Simulation summary

Compound & Symmetry & Functional & Mean atomic volume [Å³ per atom] \\
\hline
MgHg3As16 & P1 & r2SCAN meta-GGA & 25.1 \\
Mo2SiP & P-6m2 & r2SCAN meta-GGA & 14.6 \\
Li2SnMoO6 & R3 & r2SCAN+U & 10.3 \\
ScMo3C3 & Pm-3m & r2SCAN meta-GGA & 11.7 \\